With r2SCAN+rVV10 shifted to the HSE06 gap, we obtain for Tl2TeS8 [P-1, no. 2] a real part of the refractive index at 589 nm with the electric field 31° off the b axis of 2.67, a n(589 nm) at 55° from the a axis of 3.33 and a n(589 nm) at 35° from the a axis of 3.63.
Calculations on GaIrRuZr [F-43m, no. 216] with r2SCAN yield an optical dielectric constant (real part, 633 nm) of 15 and an ε2 at 633 nm of 28.
With r2SCAN, we obtain for CuCdAlS3 [Cm] a bulk modulus B of 76 GPa.
With r2SCAN, we obtain for FeMnSi2 [P4/mmm, no. 123] a V/N of 10.4 Å3/atom.
With r2SCAN+rVV10, we obtain for SrLiK2Cl5 [Cmc21, no. 36] an electron occupation of the 3p subshell per potassium atom of 6.0, an occupied K 3p band center relative to the valence band maximum of -11.16 eV, an electron occupation of the 3p subshell per chlorine atom of 5.8 and an occupied Cl 3p band center relative to the valence band maximum of -1.11 eV.
With r2SCAN+rVV10, we obtain for GaNbO4 [I-4] an energy spacing of the two uppermost valence bands of 0.00 eV.
Calculations on AlGa4Au3La2 [P-4m2, no. 115] with r2SCAN yield a bulk modulus B of 98 GPa.
Calculations on Y6PdCu5 [Cmmm] with r2SCAN yield an electron occupation of the 4d subshell per yttrium atom of 2.2, a mean energy of the filled yttrium 4d states measured from the Fermi level of -2.02 eV, an electron occupation of the 4d subshell per palladium atom of 9.3, a mean energy of the filled palladium 4d states measured from the Fermi level of -3.46 eV, an electron occupation of the 3d subshell per copper atom of 9.7 and a mean energy of the filled copper 3d states measured from the Fermi level of -3.12 eV.
With r2SCAN+rVV10, we obtain for BiIn2Te [Cmcm, no. 63] a ρλ along the worst axis of 57.8 ×10⁻¹⁶ Ω m².
With r2SCAN, we obtain for Ni2La2Si [Immm, no. 71] an electron occupation of the 5d subshell per lanthanum atom of 2.3, a mean energy of the filled lanthanum 5d states measured from the Fermi level of -2.16 eV, an electron occupation of the 4f subshell per lanthanum atom of 0.2, a mean energy of the filled lanthanum 4f states measured from the Fermi level of -1.56 eV, an electron occupation of the 3d subshell per nickel atom of 8.8 and a mean energy of the filled nickel 3d states measured from the Fermi level of -1.93 eV.
With r2SCAN, we obtain for silver hexafluoroarsenate(V) [P-31c, no. 163] an average Ag Bader charge of 0.88 e, an average As Bader charge of 3.26 e and an average F Bader charge of -0.69 e.
Calculations on C10H7ClN4 [P-1, no. 2] with r2SCAN+rVV10 yield a conduction-band effective mass of 7.20 m0.